DFT results

| formula | symmetry | theory | mean electron mass [m_e] |
|---|---|---|---|
| Ag2Ba2SeTeF2 | P4mm | optB88-vdW | 0.27 |